Calculated properties

Q: What does RPA@r2SCAN give for RuPdAl2 in P4/mmm, No. 123 (remark: doubtful: the cell and its end members may not have kept one structure)?
A: The mixing energy relative to PdAl and RuAl in the Pm-3m structure is -88.45 meV/atom.